Crystal, Case, Functional, Remark, Distance from the attacked Zn to the leaving O [Å], Distance from the attacked Zn to the molecule's Cl [Å], Distance from the molecule's Cl to the transferred H [Å], Distance from the leaving O to the transferred H [Å]
non-crystalline Zn2SiO4, "reaction Zn-O + HCl → Zn-Cl + H-O of one molecule with one Zn-O bond, product, typical 2 Å bond, attacked Zn [5 O], leaving O [4 Zn, 87°, 119° and 126° to the bond]", r2SCAN+rVV10, a learned potential made the glass; other bonds change too; the molecule falls apart with no barrier, 3.11, 2.23, 3.81, 0.98